Calculated properties

Within PET-MAD (a learned potential), Si hopping along Si³⁺-Si³⁺-O at a Si(001)/SiO2 interface, model B (entry 2: Si-Si 2.26 Å, Si-O-Si 125°) is found to have a defect formation energy E_form, taking the atom in crystalline silicon as the reference of 4.08 eV and a migration barrier E_m of 0.351 eV.